Calculated properties

## Zr$_{2}$TiNi$_{4}$As$_{4}$ (Pm)
DFT-r2SCAN results
plasma frequency: 1.13 eV
rms Fermi velocity: 1.88 ×10⁵ m/s
resistivity times mean free path: 82.1 ×10⁻¹⁶ Ω m²
lowest plasma frequency: 0.93 eV
highest plasma frequency: 1.24 eV
resistivity times mean free path along best axis: 68.6 ×10⁻¹⁶ Ω m²

## Rh3Zn8 (C2/m)
DFT-r2SCAN results
plasma frequency: 4.94 eV
rms Fermi velocity: 5.89 ×10⁵ m/s
resistivity times mean free path: 12.4 ×10⁻¹⁶ Ω m²
lowest plasma frequency: 3.84 eV
highest plasma frequency: 5.42 eV
resistivity times mean free path along best axis: 10.3 ×10⁻¹⁶ Ω m²

## NbPd$_{15}$Zn$_{4}$ (P4/mmm)
DFT-r2SCAN results
plasma frequency: 3.36 eV
rms Fermi velocity: 2.63 ×10⁵ m/s
resistivity times mean free path: 14.3 ×10⁻¹⁶ Ω m²
lowest plasma frequency: 1.99 eV
highest plasma frequency: 3.87 eV
resistivity times mean free path along best axis: 11.2 ×10⁻¹⁶ Ω m²

## Y$_{2}$Ni$_{5}$Cu$_{5}$ (Pmmm)
DFT-r2SCAN results
plasma frequency: 3.63 eV
rms Fermi velocity: 3.48 ×10⁵ m/s
resistivity times mean free path: 14.1 ×10⁻¹⁶ Ω m²
lowest plasma frequency: 2.98 eV
highest plasma frequency: 4.67 eV
resistivity times mean free path along best axis: 9.55 ×10⁻¹⁶ Ω m²